Computed values

Within optB88-vdW, CuAgIn2Sn2Se8 (Imm2) (remark: doubtful: it includes the strain energy of another functional's geometry) is found to have a ΔE_mix vs. Imma CuInSnSe4 and Imma AgInSnSe4 of 5.733 meV atom⁻¹.